Computed values

With r2SCAN+rVV10, we obtain for a full inhibitor layer of thiophene (bound by thiophene → C4H3S* + ½ H2) on clean Cu(111) (A = 1.48 nm², θ = 4.7 molecules nm⁻²) (remark: the full layer is unfavourable at 200 °C and 100 Pa) a diameter of the largest gap after removing the most weakly bound molecule of 2.0 Å, an A<sub>vdW</sub>/A<sub>surface</sub>, with A<sub>vdW</sub> the area covered by the molecules' van der Waals spheres of 0.95, a largest opening diameter of 0.8 Å and an average layer height above the surface, taken at the molecules' uppermost atoms of 5.0 Å.